Computed values

| Crystal | Symmetry | Theory | Density of states within about 0.2 eV of the Fermi level [states/eV per atom] |
|---|---|---|---|
| HfLi | P4/nmm | AM05 | 0.604 |